{"formula": "step MoOCl4* + Al* → MoOCl3* + AlCl* on Mo(321) with a preadsorbed Al coverage of 5.4 nm⁻²", "case": "1.11 nm² surface supercell", "xc": "optB88-vdW//rev-vdW-DF2", "remark": "the same calculation in rev-vdW-DF2 missed its lab check on clean surfaces' barriers; an adsorbed state may be short-lived; it may split as it lands; only an estimate, as no saddle converged", "transition-state energy relative to the separately adsorbed reactants [eV]": 0.44}
{"formula": "the reaction Ir(MeCp)(cod)* + O* → Ir(cyclo[C(CH2)CHCHCHCH])(cod)* + OH* on Ir(211) precovered with 7.7 O per nm²", "case": "1.82 nm² cell, cod: 1,5-cyclooctadiene", "xc": "optB88-vdW//rev-vdW-DF2", "remark": "the same calculation in rev-vdW-DF2 missed its lab check on clean surfaces' barriers; an adsorbed state may be short-lived", "transition-state energy relative to the separately adsorbed reactants [eV]": 1.18}
{"formula": "reaction Cu(iPr-amd)* + H* → Cu* + HiPr-amd* on Al/Cu-terminated η2-CuAl(001) (axes b < c < a)", "case": "HiPr-amd: N,N'-diisopropylacetamidine, iPr-amd: N,N'-diisopropylacetamidinate", "xc": "optB88-vdW//rev-vdW-DF2", "remark": "the same calculation in rev-vdW-DF2 missed its lab check", "transition-state energy relative to the separately adsorbed reactants [eV]": 1.49}
{"formula": "reaction Rh(acac)(cod)* + O* → Rh(CH3C(O)CHC(CH2)O)(cod)* + OH* on Rh(111) precovered with 5.1 O per nm²", "case": "1.57 nm² cell, acac: acetylacetonate, cod: 1,5-cyclooctadiene", "xc": "optB88-vdW//rev-vdW-DF2", "remark": "the same calculation in rev-vdW-DF2 missed its lab check on clean surfaces' barriers", "transition-state energy relative to the separately adsorbed reactants [eV]": 0.73}
{"formula": "reaction Ru(CH3)Cp(CO)2* + O* → Ru(CH3)Cp(CO)* + CO2* on Ru(0001) precovered with 10.1 O per nm²", "case": "1.59 nm² surface supercell", "xc": "r2SCAN+rVV10//rev-vdW-DF2", "remark": "the same calculation in rev-vdW-DF2 missed its lab check on clean surfaces' barriers; the barrier may be too high, as the path starts above the reactants' lowest state; the barrier may be too low, as DFT didn't follow the whole path; DFT didn't follow the whole path", "transition-state energy relative to the separately adsorbed reactants [eV]": 2.17}
{"formula": "the reaction MoCl5* + SiI3* → MoCl4* + SiClI3* on Si-terminated hexagonal MoSi2(10-11)", "xc": "RPBE//rev-vdW-DF2", "remark": "the surface itself rearranges; an adsorbate has partly split; the path may rise further; a much lower path may exist; only an estimate, as no saddle converged", "transition-state energy relative to the separately adsorbed reactants [eV]": 1.21}
{"formula": "Al(C2H5)3Cl* + RuCl(CO)3* → Al(C2H5)2Cl* + Ru(C2H5)Cl(CO)3* step on the (110) surface of RuAl with mixed Al/Ru termination", "xc": "optB88-vdW//rev-vdW-DF2", "remark": "the same calculation in rev-vdW-DF2 missed its lab check; a bond is so stretched that an adsorbate may be little more than its pieces; a lower path, on which other bonds change too, may exist; the barrier may be far too high, as the path may not begin at the reactant's lowest pose; only an estimate, as no saddle converged", "transition-state energy relative to the separately adsorbed reactants [eV]": 1.92}
{"formula": "the reaction Hf(NH2)(Cp)* + H* → Hf(NH2)* + CpH* on Hf/N-terminated HfN(100)", "xc": "r2SCAN+rVV10//rev-vdW-DF2", "remark": "the same calculation in rev-vdW-DF2 missed its lab check; close to its periodic image, so may depend on the cell's size; a lower minimum lies just before the saddle; only an estimate, as no saddle converged", "transition-state energy relative to the separately adsorbed reactants [eV]": 2.39}